Simulation summary

Al$_2$Co$_2$IrMn$_2$Pd [P4mm] / optPBE-vdW (remark: doubtful: it includes the strain energy of another functional's geometry) / energy relative to the P$\bar{4}$m2 ordering: 45.10 meV/atom